formula	space group	case	method	result	experiment
3R-MoS2	R3m	-	r2SCAN+D4	modulus of rigidity 38 GPa; modulus of elasticity in tension 92 GPa	MoS2 (phase not stated): Young's modulus 270 GPa (single and few-layer)
V-W-Fe-Ga compound V3WFe8Ga4	Pm-3m	(100) surface plane	r2SCAN meta-GGA	surface formation energy 2.39 J m⁻²	-